First-principles data

HSE run on wurtzite aluminum nitride (P63mc, #186), oxygen–oxygen complex (ON–ON), charge +1, spin 1/2, about Cs symmetry, nucleus: Al with 2 N at 1.88 to 1.91 Å and 2 O at 1.99 to 2.00 Å, with the most spin (remark: this charge is never the stable one; the isotropic part lacks core polarization) finished: ²⁷Al principal hyperfine constant Aii (smallest in magnitude) = 409 MHz, ²⁷Al principal hyperfine constant Aii (middle in magnitude) = 412 MHz, largest-magnitude principal value of the ²⁷Al hyperfine tensor = 475 MHz
r2SCAN on r2SCAN+rVV10 geometries run on NH-terminated TiN(111) (1 ML of NH on the sites of the next N layer), F atom (bonded to Ti of the surface) of adsorbed atomic F, at a coverage of 1.08/nm² (remark: an idealized termination; a bond of the surface opens) finished: Bader effective charge of fluorine in the ground state = -0.68 e
r²SCAN run on Zn2SnO4 (P4122), interstitial Ti (remark: the spin is unsure; a lower state may be missing) finished: number of unpaired electrons in the +3 charge state = 1
HSE run on anatase titanium dioxide, magnesium–fluorine complex (MgTi–FO), charge 0, spin 1/2, about C2v symmetry, nucleus: O with 2 Ti at 2.07 Å and 1 Mg at 2.17 Å, with the most spin (remark: this charge is never the stable one) finished: ¹⁷O A_iso = -48.8 MHz, anisotropic part b of the ¹⁷O hyperfine interaction (A∥ = a_iso + 2b) = -131 MHz, oxygen-17 quadrupole coupling constant (QCC) = -14.8 MHz, EFG asymmetry parameter η = 0.30, spin density integrated over the atom's Voronoi cell = 0.895 electrons, s-projected spin magnetization within the atom's PAW sphere = 0.013 electrons
PBE0-D3(BJ) on r2SCAN+rVV10 geometries run on GeS2 glass, reaction Ge-S + HBr → Ge-Br + H-S of one molecule with one Ge-S bond, at a typical Ge–S–Ge linkage of 98°, breaking bond 2.21 Å, target Ge bonded to 4 S, leaving S to 2 Ge (remark: a learned potential made the glass) finished: calculated Eg (Γ point, unreacted cell without the molecule) = 2.79 eV, calculated supercell band gap at Γ with the unreacted molecule nearby = 2.72 eV, calculated Eg (supercell, Γ, product state) = 2.69 eV
TASK run on an As vacancy with added O near the interface of Al2O3 on As-terminated In0.5Ga0.5As(001), 1.1 Å into the In0.5Ga0.5As from interface 1, the upper As-terminated (001) face of In0.5Ga0.5As against Al2O3 (remark: one site in one model; a metastable level in HSE06; includes a wider rearrangement of the stack; the same calculation in HSE06 missed its lab check) finished: E(0/-1) − EV, with EV of In0.5Ga0.5As = 0.14 eV
ωB97M-V//ωB97X-D3(BJ) run on silylation channel of the gas-phase InCl3 + Si2Cl6 reaction leading to In(SiCl3)Cl2 + SiCl4 (remark: not checked against measurements) finished: enthalpy of the singlet transition state relative to the separated reactants at 298 K = 131.8 kJ mol⁻¹
LAK on r2SCAN geometries run on Ga-Zn-O in the amorphous phase (Ga:Zn at. ratio 1:1), O atom (bonded to 3 Ga; 3.90 Å from the defect) at interstitial H (charge -1; as a hydroxyl; nearest metals Zn at 2.4 Å, Ga at 2.4 Å, Zn at 2.4 Å, Zn at 2.6 Å and Ga at 3.2 Å) (remark: such values missed their lab check; a learned potential made the glass; metals trap two of the electrons; includes a lasting rearrangement of the glass) finished: C_Q(¹⁷O) = 4.86 MHz
PBEsol ΔSCF on HSE06 geometries run on amorphous SiO2 on amorphous InGaZnO4 (model 2), O atom (bonded to 2 Si at 1.60 to 1.64 Å with an angle of 123°; 3.5 Å from the defect's centre; 5.9 Å into the amorphous SiO2 from the other interface) at an O vacancy (charge 0; 5.7 Å into the amorphous SiO2 from the interface) in a stack (remark: atoms' shifts narrowly missed their lab check; one small model of the interface; includes this model's interface dipole) finished: O 1s BE shift (reference: mean peak position inside the amorphous InGaZnO4, defect absent) = 1.28 eV, oxygen 1s chemical shift excluding final-state screening, referred to the average photoemission line inside the amorphous InGaZnO4 film without the defect = -0.54 eV, total minus initial-state O 1s BE shift, both measured from the mean line inside the amorphous InGaZnO4 with the defect absent = 1.82 eV
ωB97M-V//ωB97X-D3(BJ) run on gaseous PdCl(tmeda), name: chloro(tetramethylethylenediamine)palladium (remark: not checked against measurements) finished: AEA with rearrangement upon electron attachment = 0.89 eV
DD-r2SCAN run on beta-Ga2O3 (C2/m), Ca on Ga's site next to F on O's site, in its lowest form at each charge (remark: not checked against measurements) finished: relaxation volume for q = +1, EF at the VBM = 13.6 Å3, relaxation volume (charge state +1, electron reservoir at the CBM) = 20.8 Å3
r2SCAN+rVV10 run on buckled-dimer p(2×2) phase of the pristine Si(100) surface, etch step CF3I(g) → CF3 (on 1 Si) + I (on 1 Si) (CF3I breaking its C-I bond), 1.18 nm² slab model finished: iodine–carbon separation in the transition state for the bond that breaks = 2.69 Å
r²SCAN run on In-Ga-O in the amorphous phase (In:Ga at. ratio 2:1), In atom (bonded to 5 O and 1 H; to 5 O without the defect; 1.88 Å from the defect) at an O vacancy holding two H (charge 0; as two H on metals; the missing O was bonded to 1 In and 2 Ga; nearest metals Ga at 2.0 Å, Ga at 2.1 Å, In at 2.4 Å, In at 2.9 Å and Ga at 3.6 Å) (remark: not checked against measurements; a learned potential made the glass; with the core hole its sign may differ) finished: initial-state In 1s binding energy relative to the average for indium in the defect-free film = 0.32 eV, change in the atom's initial-state In 1s binding energy on introducing the defect = -0.12 eV
PBE0-D3(BJ) on r2SCAN+rVV10 geometries run on amorphous GeSe2, reaction Ge-Se + HF → Ge-F + H-Se of one molecule with one Ge-Se bond, at one 2.37 Å bond picked as typical, with the attacked Ge bonded to 4 Se, and the leaving Se to 2 Ge at an angle of 98° to the bond (remark: a learned potential made the glass) finished: calculated Eg (Γ point, unreacted cell without the molecule) = 2.25 eV, calculated supercell band gap at Γ with the unreacted molecule nearby = 2.20 eV, calculated Eg (supercell, Γ, product state) = 2.26 eV
r2SCAN on r2SCAN+rVV10 geometries run on pristine (001) facet of C54-type TiSi2, O atom (bonded to C; O-C 1.14 Å) of intact adsorbed Mo(CO)6, at a coverage of 0.64/nm² (remark: the thin slab distorts; the surface is metastable, as it has a lower form; at best metastable, as a reacted form is lower) finished: Bader effective charge of oxygen in the ground state = -1.14 e, Bader charge on O in the core-hole state, including the charge of the hole = -0.74 e, number of electrons gained by the adsorbate on core-hole formation from Bader analysis, which overestimates the charge transfer = 0.85
r2SCAN+rVV10//rev-vdW-DF2 run on reaction cyclo[C(CH3)N(CH3)SiN(CH3)]* → SiN(C(CH3)(NCH3))(CH3)* on Co(0001) (remark: the same calculation in rev-vdW-DF2 missed its lab check) finished: energy barrier for the surface reaction from the adsorbed initial state = 0.23 eV